Computed values

| Compound | Symmetry | Functional | Crystal density [g/cm3] |
|---|---|---|---|
| SbSeOF7 | P1 | r2SCAN+D3 | 3.85 |